First-principles data

Crystal, System, Method, Remark, Result
a-SiO2 with 4.1 surface OH sites per nm², "band of the Si-O stretch of OH bonded to Si (mixed with the motion of the slab's own bonds; the higher in wavenumber of 2 such; one mode per cell) at the reacting site before the step O-H* + SiHCl3 → O-SiHCl2* + HCl, lateral cell size 1.5 nm²", rev-vdW-DF2, "one small patch, and a learned potential made the glass", mean bond distance of the stretching bonds 1.634 Å
"a-Si3N4 surface model with NH2 and NH terminations (areal densities of 4.3 and 4.3 nm⁻², respectively)", "band of the N-H stretch of weakly hydrogen-bonded NH bonded to two Si (one mode per cell), lateral cell size 1.2 nm²", r2SCAN+rVV10, "one small patch, and a learned potential made the glass", mean bond distance of the stretching bonds 1.015 Å; Cartesian force constant of the bonded pair projected onto the bond axis 40.4 eV/Å²; contribution of the assigned motion to the band 80 %; d_HB(H···N) 2.26 Å
clean Si(001)-2×1, "band of the antisymmetric Si-H stretch of SiH3 bonded to Si (2 modes per cell) at the reacting site after the step SiH4(g) → SiH3* + H* (at the two atoms of one dimer (bare Si and bare Si)), 2.4 nm² cell", PBEsol, the product may have lower forms, mean bond distance of the stretching bonds 1.499 Å
"fluorinated monoclinic HfO2(-111), with 18.3 F per nm²", "band of the antisymmetric Hf-F stretch of F bonded to three Hf (mixed with the Hf-F stretch of F bonded to two Hf; 3 modes per cell), 1.3 nm² cell", rev-vdW-DF2, -, mean bond distance of the stretching bonds 2.184 Å